Calculated properties

CuAlSnSe₄ [Imma], keeping the CuIrSnSe₄ lattice by DFT (r2SCAN) => mean nearest-neighbour (NN) spacing 2.466 Å, avg. NN distance at the Al site (6 neighbors) 2.574 Å
BaAgPb₆ [P4/mmm], keeping the BaAgIn₆ lattice by DFT (r2SCAN) => mean nearest-neighbour (NN) spacing 2.989 Å, avg. NN distance at the Pb site (5 neighbors) 2.942 Å
alpha-SrSiO3 [C2/c], +2.4% uniaxial strain along [010], other dimensions held by DFT (r2SCAN) => mean nearest-neighbour (NN) spacing 1.791 Å, minimum first-shell distance around Sr 2.478 Å, longest Sr–X distance (X = first-shell neighbor) 2.800 Å
Al₄ZrTi₂O₁₂ [R-3], +3% strain along the [11-20] axis, no transverse cell relaxation by DFT (r2SCAN) => mean nearest-neighbour (NN) spacing 1.888 Å, minimum first-shell distance around Zr 2.126 Å, longest Zr–X distance (X = first-shell neighbor) 2.144 Å
CuOBr [Pna2₁], keeping the CuOCl lattice by r²SCAN+D3(BJ) => mean nearest-neighbour (NN) spacing 2.000 Å, average Br-site bond length (first coordination sphere) 2.357 Å
Au₄Ga₃Bi₃ [P3m1], biaxially strained by +1% in the (0001) plane, cell otherwise fixed by DFT (r2SCAN) => mean nearest-neighbour (NN) spacing 2.744 Å, minimum first-shell distance around Bi 2.870 Å, longest Bi–X distance (X = first-shell neighbor) 3.057 Å
In₇GaP₅Sb₃ [R3m], keeping the In₇GaAs₅Sb₃ lattice by DFT (r2SCAN) => mean nearest-neighbour (NN) spacing 2.620 Å, avg. NN distance at the P site (4 neighbors) 2.642 Å
Ge₂Sb₂Se₅ [Cm], +1.5% strain along the [100] axis, no transverse cell relaxation by DFT (r2SCAN) (remark: doubtful: the cells may differ in a second way, such as a distortion that only some of them made, so their differences needn't come from the stated change) => mean nearest-neighbour (NN) spacing 2.610 Å, minimum first-shell distance around Sb 2.609 Å, longest Sb–X distance (X = first-shell neighbor) 3.220 Å
Mg₄PdHg₂ [R-3m], keeping the Mg₄PdZn₂ lattice by DFT (r2SCAN) => mean nearest-neighbour (NN) spacing 2.723 Å, avg. NN distance at the Hg site (11 neighbors) 2.874 Å
cadmium telluride (CdTe), under +4.5% shear between [001] and [110] by hybrid DFT (HSE06) => mean nearest-neighbour (NN) spacing 2.829 Å, minimum first-shell distance around Te 2.829 Å, longest Te–X distance (X = first-shell neighbor) 2.857 Å
Rb₂VSeCl₅ [I4mm], keeping the Rb₂NbSeCl₅ lattice by hybrid DFT (HSE06) => mean nearest-neighbour (NN) spacing 2.597 Å, avg. NN distance at the V site (6 neighbors) 2.325 Å
Sr₂CdZnO₂S₂ [P3m1], keeping the Ba₂CdZnO₂S₂ lattice by r²SCAN+rVV10 => mean nearest-neighbour (NN) spacing 2.275 Å, avg. NN distance at the Sr site (3 neighbors) 2.486 Å